PET-MAD-S 1.6 (machine-learned potential) run on Nb3Au2 (space group I4/mmm), Sn substituting for Au, 1 in 10 finished: substitution energy = 0.51 eV
DFT (r2SCAN) run on Rb₃NiO₂ (space group P4₂/mnm), Co on the Ni site, 1 in 4 finished: substitution energy = -0.28 eV
MACE-MPA-0 (machine-learned potential) run on Nb₃B₄ (space group C2/m), C on the B site (3-fold site), 1 in 20 finished: substitution energy = 1.98 eV
DFT (r2SCAN) run on MgGeAs2 (space group I-42d), Zn substituting for Mg, 1 in 8 finished: substitution energy = 0.70 eV
DFT (r2SCAN) run on Pd₉NiIn₂ (space group P4/mmm), Fe on the Pd site (site 3 of 4), 1 in 18 (remark: doubtful: it includes the strain energy of another functional's geometry) finished: substitution energy = 0.67 eV
DFT (r2SCAN) run on Pd₄Cu (space group I4/mmm), Ni on the Cu site, 1 in 5 (remark: doubtful: the cells may be in different spin or electronic states, so their differences needn't come from the stated change) finished: substitution energy = 0.00 eV
DFT (r2SCAN) run on MgLa2GeO6 (space group R-3), Ta substituting for Mg, 1 in 4 finished: substitution energy = 4.81 eV
DFT (LDA) run on ordered Mg₀.₃₇₅Zn₀.₆₂₅S (space group P3m1), As on the S site (site 5 of 8), 1 in 24 (remark: doubtful: it includes the strain energy of another functional's geometry) finished: substitution energy = 3.77 eV
DFT (LDA) run on ZnIn₄Ga₅ (space group P1), Cd on the Ga site (site 1 of 5), 1 in 15 (remark: doubtful: it includes the strain energy of another functional's geometry) finished: substitution energy = 0.16 eV
DFT (r2SCAN) run on D024 TiPt₃ (space group P6₃/mmc), Zn on the Pt site (site 2 of 2), 1 in 24 finished: substitution energy = 0.38 eV
SevenNet-0 (machine-learned potential) run on Zr₅AgIn₄ (space group P4/mmm), Hg on the In site (site 1 of 2), 1 in 16 finished: substitution energy = 0.30 eV
hybrid DFT (HSE06) run on Ta2AlC MAX phase (space group P63/mmc), Sn substituting for Al, 1 in 8 finished: substitution energy = 0.88 eV